{"formula": "ordered PtGe₀.₅Sn₀.₅(100) slab", "sg": "Pmmn", "case": "t_film = 11.9 Å", "xc": "r2SCAN+rVV10", "remark": "doubtful", "near-Fermi-level density of states (DOS, window half-width ≈ 0.2 eV) [states/eV per atom]": 0.332}
{"formula": "PdNi5", "sg": "P-62m", "case": "(10-10) surface, 7.5 Å film", "xc": "HSE", "near-Fermi-level density of states (DOS, window half-width ≈ 0.2 eV) [states/eV per atom]": 0.214, "DOS spin polarization near E_F [%]": -19.78, "highest spin moment of any atom [μB]": 1.055}
{"formula": "LaPd₇As₂", "sg": "I4/mmm", "xc": "HISS", "near-Fermi-level density of states (DOS, window half-width ≈ 0.2 eV) [states/eV per atom]": 0.330}
{"formula": "Ir3B2", "sg": "Fdd2", "case": "(010) surface, 9.0 Å film", "xc": "r2SCAN+SOC", "near-Fermi-level density of states (DOS, window half-width ≈ 0.2 eV) [states/eV per atom]": 0.639}
{"formula": "YScNi₂Zn(100) slab", "sg": "Imm2", "case": "t_film = 10.3 Å", "xc": "GGA-PBEsol", "near-Fermi-level density of states (DOS, window half-width ≈ 0.2 eV) [states/eV per atom]": 0.689}
{"formula": "ordered Cs₀.₅K₀.₅PtO₂(010) slab", "sg": "Amm2", "case": "t_film = 7.6 Å", "xc": "GGA-PBEsol", "near-Fermi-level density of states (DOS, window half-width ≈ 0.2 eV) [states/eV per atom]": 0.535}
{"formula": "Pd₂AuBi₄(101̄1) slab", "sg": "R3̄m", "case": "t_film = 7.8 Å", "xc": "r²SCAN", "near-Fermi-level density of states (DOS, window half-width ≈ 0.2 eV) [states/eV per atom]": 0.313}
{"formula": "Nb₇S₁₂", "sg": "C2/m", "case": "nanosheet, 1 layer thick", "xc": "r2SCAN+D3(BJ)", "near-Fermi-level density of states (DOS, window half-width ≈ 0.2 eV) [states/eV per atom]": 0.528}
{"formula": "Nb₄Ru₅Zn(110) slab", "sg": "P4/mmm", "case": "t_film = 4.4 Å", "xc": "vdW-DF2", "remark": "doubtful", "near-Fermi-level density of states (DOS, window half-width ≈ 0.2 eV) [states/eV per atom]": 0.882}
{"formula": "V₂Ir₃Zn(101) slab", "sg": "P4/mmm", "case": "t_film = 10.7 Å", "xc": "HSE", "near-Fermi-level density of states (DOS, window half-width ≈ 0.2 eV) [states/eV per atom]": 0.453}
{"formula": "BaLaNi₂As₂(112̄0) slab", "sg": "P3̄m1", "case": "t_film = 6.2 Å", "xc": "HSE", "near-Fermi-level density of states (DOS, window half-width ≈ 0.2 eV) [states/eV per atom]": 0.653}
{"formula": "ZrAuGa", "sg": "P63mc", "case": "(11-20) surface, 6.5 Å film", "xc": "optPBE-vdW", "near-Fermi-level density of states (DOS, window half-width ≈ 0.2 eV) [states/eV per atom]": 0.970}